First-principles data

Calculations on a substitutional selenium dopant in diamond cubic silicon (charge +1, spin 1/2, about Td symmetry, nucleus: Si with 4 Si at 2.35 to 2.36 Å, 3.86 Å from the atom with the most spin, mean of 12 alike) with DD-PBE0 on HSE06 geometries yield a net spin on the atom (in its Voronoi cell) of 0.006 electrons.

Calculations on an O atom (bonded to 1 In, 1 Ga and 1 Zn at 1.84 to 2.12 Å) in amorphous InGaZnO₄ (a-InGaZnO₄) (defect-free, quenched sample 6) with LAK on r²SCAN geometries (remark: such values missed their lab check; a learned potential made the glass) yield a quadrupole coupling C_Q of ¹⁷O of 3.78 MHz.

With HSE06 + one-dimensional multiphonon theory, we obtain for a substitutional manganese impurity at the hafnium site in monoclinic ordered Hf₀.₅Zr₀.₅O₂ [Pc, #7] (net spin 3 μB at charge 0 and 4 μB at charge -1) (remark: from an extrapolated curve; such values missed their lab check badly, and real capture can be far faster) a direct multiphonon capture cross-section at 300 K (electron capture at charge 0) of 5.3e-24 cm², a direct multiphonon capture cross-section at 450 K (electron capture at charge 0) of 8.6e-23 cm², a direct multiphonon capture coefficient at 300 K (electron capture at charge 0) of 4.6e-17 cm³/s and an activation energy of the capture cross-section near 300 K (electron capture at charge 0) of 0.15 eV.

Calculations on the decomposition step of surface-bound cyclic CH(SiCl)CHCHCHCH to cyclic CH(Si)CHCHCHCH plus adsorbed Cl on Ni/Si-terminated NiSi(111) with harmonic transition-state theory on r²SCAN+rVV10//rev-vdW-DF2 (remark: the same calculation in rev-vdW-DF2 missed its lab check on barriers) yield a log10 of the forward rate constant in s⁻¹ (200 °C) of 8.1, a log10 of the forward rate constant in s⁻¹ (300 °C) of 9.0, a log10 of the forward rate constant in s⁻¹ (400 °C) of 9.6 and a log10 of the backward rate constant in s⁻¹ (300 °C, per site at unit coverages) of 2.1.

With r2SCAN, we obtain for Y_W at the unstable stacking fault along the 1/2[111̄] slip path on (112) in cubic tungsten [Im3̄m, #229] a Bader charge of Y (on the site nearest the fault plane) of 1.33 e, a distance from Y to its nearest atom (on the site nearest the fault plane) of 2.806 Å, a Bader charge of Y (far from the fault) of 1.28 e, a distance from Y to its nearest atom (far from the fault) of 2.81 Å and a relaxation volume (far from the fault) of 6.8 Å³.

Calculations on the Σ57 (445)[1-10] symmetric tilt grain boundary in CsCl-type IrAl with r2SCAN (remark: not checked against measurements) yield a work of separation of 3.36 J/m².

With rev-vdW-DF2, we obtain for gaseous Zn2Cl4 in the saturated vapor over solid ZnCl2 (layered structure, space group P42/nmc, 2 formula units per primitive cell) (remark: this method missed its lab check on differences between like compounds; melting and decomposition are ignored; this functional's sublimation energies depend on the pseudopotentials) a mole fraction (at the temperature where the vapor pressure is 1 Torr) of 0.0024.

Calculations on gaseous CrOBr (name: bromooxochromium) with CCSD(T)//ωB97X-D3(BJ) (remark: not checked against measurements; spin-contaminated) yield an anion vertical detachment energy of 2.21 eV.